DFT results

r2SCAN+rVV10 shifted to the HSE06 gap gives C24H30Cl4N4O2 in P-1 a direct optical absorption onset E_onset at 1 μm⁻¹ of 3.63 eV, a calculated E_onset − Eg of 0.02 eV, a direct optical absorption onset E_onset at 10 μm⁻¹ of 4.15 eV, a direct contribution to the absorption coefficient at 589 nm of 0.00 per μm and an ideal solar conversion efficiency of a 0.5 micron thick PV cell without phonon-assisted absorption of 0.6 %.
r2SCAN+rVV10 shifted to the HSE06 gap predicts that HfNaCsBr6 in P-31c has a direct optical absorption onset E_onset at 1 μm⁻¹ of 4.75 eV, a calculated E_onset − Eg of 0.03 eV, a direct optical absorption onset E_onset at 10 μm⁻¹ of 4.84 eV, a direct contribution to the absorption coefficient at 589 nm of 0.00 per μm and an ideal solar conversion efficiency of a 0.5 micron thick PV cell without phonon-assisted absorption of 0.0 %.
r2SCAN shifted to the HSE06 gap predicts that Li3Y2AcS6 in C2/m has a direct optical absorption onset E_onset at 1 μm⁻¹ of 3.78 eV, a calculated E_onset − Eg of 0.73 eV, a direct optical absorption onset E_onset at 10 μm⁻¹ of 3.98 eV, a direct contribution to the absorption coefficient at 589 nm of 0.00 per μm and an ideal solar conversion efficiency of a 0.5 micron thick PV cell without phonon-assisted absorption of 0.4 %.
r2SCAN+U shifted to the HSE06 gap gives BaNi(CO3)2 in R-3m a direct optical absorption onset E_onset at 1 μm⁻¹ of 5.45 eV, a calculated E_onset − Eg of 0.56 eV, a direct optical absorption onset E_onset at 10 μm⁻¹ of 6.12 eV, a direct contribution to the absorption coefficient at 589 nm of 0.00 per μm and an ideal solar conversion efficiency of a 0.5 micron thick PV cell without phonon-assisted absorption of 0.0 %.
r2SCAN+rVV10 shifted to the HSE06 gap predicts that PuCaKCl6 in P-31c has a direct optical absorption onset E_onset at 1 μm⁻¹ of 6.00 eV, a calculated E_onset − Eg of 2.32 eV, a direct optical absorption onset E_onset at 10 μm⁻¹ of 6.29 eV, a direct contribution to the absorption coefficient at 589 nm of 0.00 per μm and an ideal solar conversion efficiency of a 0.5 micron thick PV cell without phonon-assisted absorption of 0.0 %.
r2SCAN+U shifted to the HSE06 gap predicts that FeK2P2O6 in C2/m has a direct optical absorption onset E_onset at 1 μm⁻¹ of 5.14 eV, a calculated E_onset − Eg of 1.10 eV, a direct optical absorption onset E_onset at 10 μm⁻¹ of 6.02 eV, a direct contribution to the absorption coefficient at 589 nm of 0.00 per μm and an ideal solar conversion efficiency of a 0.5 micron thick PV cell without phonon-assisted absorption of 0.0 %.
r2SCAN+rVV10 shifted to the HSE06 gap predicts that zinc dicyanamide (ZnC4N6) in Pnma has a direct optical absorption onset E_onset at 1 μm⁻¹ of 6.13 eV, a calculated E_onset − Eg of 0.03 eV, a direct optical absorption onset E_onset at 10 μm⁻¹ of 6.25 eV, a direct contribution to the absorption coefficient at 589 nm of 0.00 per μm and an ideal solar conversion efficiency of a 0.5 micron thick PV cell without phonon-assisted absorption of 0.0 %.
r2SCAN shifted to the HSE06 gap gives rubidium strontium phosphate (RbSrPO4) in P21/m a direct optical absorption onset E_onset at 1 μm⁻¹ of 7.54 eV, a calculated E_onset − Eg of 1.00 eV, a direct optical absorption onset E_onset at 10 μm⁻¹ of 8.15 eV, a direct contribution to the absorption coefficient at 589 nm of 0.00 per μm and an ideal solar conversion efficiency of a 0.5 micron thick PV cell without phonon-assisted absorption of 0.0 %.
r2SCAN+rVV10 shifted to the HSE06 gap gives C18H19BrO2 in P21 a direct optical absorption onset E_onset at 1 μm⁻¹ of 3.81 eV, a calculated E_onset − Eg of 0.08 eV, a direct optical absorption onset E_onset at 10 μm⁻¹ of 4.42 eV, a direct contribution to the absorption coefficient at 589 nm of 0.00 per μm and an ideal solar conversion efficiency of a 0.5 micron thick PV cell without phonon-assisted absorption of 0.2 %.
r2SCAN+U shifted to the HSE06 gap gives U2SrK2O7 in I4/mmm a direct optical absorption onset E_onset at 1 μm⁻¹ of 5.17 eV, a calculated E_onset − Eg of 1.40 eV, a direct optical absorption onset E_onset at 10 μm⁻¹ of 5.56 eV, a direct contribution to the absorption coefficient at 589 nm of 0.00 per μm and an ideal solar conversion efficiency of a 0.5 micron thick PV cell without phonon-assisted absorption of 0.1 %.
r2SCAN+rVV10 shifted to the HSE06 gap gives ordered RbBr0.2Cl0.8 in C2/m a direct optical absorption onset E_onset at 1 μm⁻¹ of 5.99 eV, a calculated E_onset − Eg of 0.14 eV, a direct optical absorption onset E_onset at 10 μm⁻¹ of 6.92 eV, a direct contribution to the absorption coefficient at 589 nm of 0.00 per μm and an ideal solar conversion efficiency of a 0.5 micron thick PV cell without phonon-assisted absorption of 0.0 %.
r2SCAN+rVV10 shifted to the HSE06 gap gives C28H24HgN2O2S2 in P-1 a direct optical absorption onset E_onset at 1 μm⁻¹ of 4.06 eV, a calculated E_onset − Eg of 0.05 eV, a direct optical absorption onset E_onset at 10 μm⁻¹ of 4.20 eV, a direct contribution to the absorption coefficient at 589 nm of 0.00 per μm and an ideal solar conversion efficiency of a 0.5 micron thick PV cell without phonon-assisted absorption of 0.0 %.
r2SCAN+rVV10 shifted to the HSE06 gap predicts that C12H6N2O4Pb in Pmn21 has a direct optical absorption onset E_onset at 1 μm⁻¹ of 3.42 eV, a calculated E_onset − Eg of 0.25 eV, a direct optical absorption onset E_onset at 10 μm⁻¹ of 3.77 eV, a direct contribution to the absorption coefficient at 589 nm of 0.00 per μm and an ideal solar conversion efficiency of a 0.5 micron thick PV cell without phonon-assisted absorption of 1.7 %.
r2SCAN shifted to the HSE06 gap with spin–orbit coupling gives lead bromochloride (PbBrCl) in R-3m a direct optical absorption onset E_onset at 1 μm⁻¹ of 3.16 eV, a calculated E_onset − Eg of 0.22 eV, a direct optical absorption onset E_onset at 10 μm⁻¹ of 3.74 eV, a direct contribution to the absorption coefficient at 589 nm of 0.00 per μm and an ideal solar conversion efficiency of a 0.5 micron thick PV cell without phonon-assisted absorption of 2.8 %.
r2SCAN+rVV10 shifted to the HSE06 gap predicts that YI2F in Immm has a direct optical absorption onset E_onset at 1 μm⁻¹ of 3.92 eV, a calculated E_onset − Eg of 0.58 eV, a direct optical absorption onset E_onset at 10 μm⁻¹ of 4.13 eV, a direct contribution to the absorption coefficient at 589 nm of 0.00 per μm and an ideal solar conversion efficiency of a 0.5 micron thick PV cell without phonon-assisted absorption of 0.1 %.
r2SCAN+rVV10 shifted to the HSE06 gap predicts that Cs4H2S in I-42d has a direct optical absorption onset E_onset at 1 μm⁻¹ of 3.82 eV, a calculated E_onset − Eg of 0.21 eV, a direct optical absorption onset E_onset at 10 μm⁻¹ of 3.97 eV, a direct contribution to the absorption coefficient at 589 nm of 0.00 per μm and an ideal solar conversion efficiency of a 0.5 micron thick PV cell without phonon-assisted absorption of 0.2 %.
r2SCAN+U+rVV10 shifted to the HSE06 gap predicts that MnFr4Sb2Cl12 in R-3m has a direct optical absorption onset E_onset at 1 μm⁻¹ of 3.75 eV, a calculated E_onset − Eg of 0.37 eV, a direct optical absorption onset E_onset at 10 μm⁻¹ of 4.09 eV, a direct contribution to the absorption coefficient at 589 nm of 0.00 per μm and an ideal solar conversion efficiency of a 0.5 micron thick PV cell without phonon-assisted absorption of 0.5 %.
r2SCAN+rVV10 shifted to the HSE06 gap predicts that PaGaInCl6 in P-31c has a direct optical absorption onset E_onset at 1 μm⁻¹ of 4.66 eV, a calculated E_onset − Eg of 1.29 eV, a direct optical absorption onset E_onset at 10 μm⁻¹ of 5.24 eV, a direct contribution to the absorption coefficient at 589 nm of 0.00 per μm and an ideal solar conversion efficiency of a 0.5 micron thick PV cell without phonon-assisted absorption of 0.3 %.
r2SCAN shifted to the HSE06 gap with spin–orbit coupling predicts that BiGaAl2O6 in C2/c has a direct optical absorption onset E_onset at 1 μm⁻¹ of 3.65 eV, a calculated E_onset − Eg of 0.07 eV, a direct optical absorption onset E_onset at 10 μm⁻¹ of 3.85 eV, a direct contribution to the absorption coefficient at 589 nm of 0.00 per μm and an ideal solar conversion efficiency of a 0.5 micron thick PV cell without phonon-assisted absorption of 0.7 %.
r2SCAN shifted to the HSE06 gap with spin–orbit coupling predicts that ordered RbI0.8Cl0.2 in Immm has a direct optical absorption onset E_onset at 1 μm⁻¹ of 4.69 eV, a calculated E_onset − Eg of 0.08 eV, a direct optical absorption onset E_onset at 10 μm⁻¹ of 5.67 eV, a direct contribution to the absorption coefficient at 589 nm of 0.00 per μm and an ideal solar conversion efficiency of a 0.5 micron thick PV cell without phonon-assisted absorption of 0.0 %.
r2SCAN+U shifted to the HSE06 gap gives Mn2Ac3LiO9 in P-3m1 a direct optical absorption onset E_onset at 1 μm⁻¹ of 4.18 eV, a calculated E_onset − Eg of 0.44 eV, a direct optical absorption onset E_onset at 10 μm⁻¹ of 4.26 eV, a direct contribution to the absorption coefficient at 589 nm of 0.00 per μm and an ideal solar conversion efficiency of a 0.5 micron thick PV cell without phonon-assisted absorption of 0.0 %.
r2SCAN shifted to the HSE06 gap predicts that Na2CaZn2S4 in C2/m has a direct optical absorption onset E_onset at 1 μm⁻¹ of 3.48 eV, a calculated E_onset − Eg of 0.17 eV, a direct optical absorption onset E_onset at 10 μm⁻¹ of 4.59 eV, a direct contribution to the absorption coefficient at 589 nm of 0.00 per μm and an ideal solar conversion efficiency of a 0.5 micron thick PV cell without phonon-assisted absorption of 1.2 %.
r2SCAN shifted to the HSE06 gap gives KClO2 in Cmcm a direct optical absorption onset E_onset at 1 μm⁻¹ of 4.94 eV, a calculated E_onset − Eg of 0.97 eV, a direct optical absorption onset E_onset at 10 μm⁻¹ of 6.66 eV, a direct contribution to the absorption coefficient at 589 nm of 0.00 per μm and an ideal solar conversion efficiency of a 0.5 micron thick PV cell without phonon-assisted absorption of 0.0 %.
r2SCAN+rVV10 shifted to the HSE06 gap predicts that C16H12N2 in P21/c has a direct optical absorption onset E_onset at 1 μm⁻¹ of 4.53 eV, a calculated E_onset − Eg of 0.05 eV, a direct optical absorption onset E_onset at 10 μm⁻¹ of 4.53 eV, a direct contribution to the absorption coefficient at 589 nm of 0.00 per μm and an ideal solar conversion efficiency of a 0.5 micron thick PV cell without phonon-assisted absorption of 0.0 %.